Q: What does DFT-HSE06 give for Tutton salt Rb2Zn(SO4)2·6H2O?
A: The calculated band gap is 6.8 eV.

Task: estimate the DFT-r2SCAN result for GeP7 (P21/c).
Answer: shear modulus 20.8 GPa, Young's modulus 50.9 GPa, Poisson ratio 0.22, density 2.77 g/cm³, hydrostatic bulk modulus 27.4 GPa and universal anisotropy index 2.2

Q: What does r²SCAN+rVV10 shifted to the HSE06 gap give for C11H12Cl2N6O (P-1)?
A: The refractive index at 589 nm (at 26° from a) is 1.67, the refractive index at 589 nm (at 23° from b) is 1.86 and the refractive index at 589 nm (at 36° from c) is 2.05.

Task: estimate the r²SCAN with spin–orbit coupling result for C8H21Cl2NOPdS2 (P-1).
Answer: valence spin splitting 0.00 meV, valence spin splitting coefficient α 0.00 eV Å, conduction spin splitting 0.00 meV and conduction spin splitting coefficient α 0.00 eV Å